Simulation summary

trirutile-type Al2TeO6 / HSE06 / formation energy per atom -2.22 eV atom⁻¹
LiPuGa4 [P-6m2] / r2SCAN+rVV10 / formation energy per atom -0.47 eV atom⁻¹
Sc2BC2 [I4/mmm] / PBEsol / formation energy per atom -0.62 eV atom⁻¹
ordered CdSe0.8S0.2 [I-4m2] / r2SCAN / formation energy per atom -0.77 eV atom⁻¹
Er2Zr3Sn4 [P21/c] / r2SCAN / formation energy per atom -0.74 eV atom⁻¹
HfZr2Se6 [P-3m1] / HSE06+D3 / formation energy per atom -1.54 eV atom⁻¹
LiSbSe2 [I41/amd] / r2SCAN+rVV10 / formation energy per atom -0.72 eV atom⁻¹
TlTaWO6 [Ima2] / r2SCAN+rVV10 / formation energy per atom -2.47 eV atom⁻¹
Na6Sr18InRu5O36 [P-3] / r2SCAN / formation energy per atom -2.41 eV atom⁻¹
Ag7CuMg16Al8Te32 [I-42m] / HSEsol / formation energy per atom -0.73 eV atom⁻¹
NbPdB [Cmcm] / r2SCAN+rVV10 / formation energy per atom -0.66 eV atom⁻¹
ordered Mg0.9375Cd0.0625SnO3 [R3] / r2SCANh / formation energy per atom -2.26 eV atom⁻¹
Mn5PdS8 [C2/m] / r2SCAN / formation energy per atom -0.83 eV atom⁻¹
Ga4SnSb2Te [I-42m] / r2SCAN+rVV10 / formation energy per atom -0.19 eV atom⁻¹
6H-Ba3ScIr2O9 / r2SCAN / formation energy per atom -2.39 eV atom⁻¹
strontium thiocyanate [C2/c] / r2SCAN / formation energy per atom -0.56 eV atom⁻¹
Pb16Ti15RuO48 [I4/mmm] / r2SCANh / formation energy per atom -2.44 eV atom⁻¹
ScMgMo [P4/nmm] / LDA / formation energy per atom -0.06 eV atom⁻¹
Ga2GeO5 [P-1] / r2SCAN / formation energy per atom -1.97 eV atom⁻¹
Y4ZrN5 [I4/m] / LDA / formation energy per atom -2.10 eV atom⁻¹
Pd13Al2 [C2/m] / r2SCAN / formation energy per atom -0.35 eV atom⁻¹
AcBiO3 [P21/c] / r2SCAN+rVV10 / formation energy per atom -2.53 eV atom⁻¹
Ta2Rh5Ga [Pbam] / r2SCAN / formation energy per atom -0.71 eV atom⁻¹
zinc cobaltite [Fd-3m] / r2SCAN / formation energy per atom -1.50 eV atom⁻¹